Simulation summary

compound, space group, theory, bulk modulus [GPa]
CaAs2O6, No. 162, r²SCAN+rVV10, 138
GdMgZn2N16H32Cl8, P2/m, r²SCAN+rVV10, 27
Ti19Ge4N16, No. 166, DFT (r2SCAN), 238
In34WN36, No. 143, DFT (r2SCAN), 133
Mn2CrSbO6, P21/c, r²SCAN+U, 194
Zn19Ge(CN2)20, P1, DFT (r2SCAN), 69
Li2Hf3Te7, No. 146, DFT (r2SCAN), 26
Y2CdSe4, No. 74, r²SCAN+rVV10, 52
Ti2Cr2ZnSi7, C2/c, DFT (r2SCAN), 135
TaFeIr2Al2, No. 164, DFT (r2SCAN), 226
CuHgInTe3, No. 8, r²SCAN+rVV10, 48
CuZn2O3, No. 44, DFT (r2SCAN), 122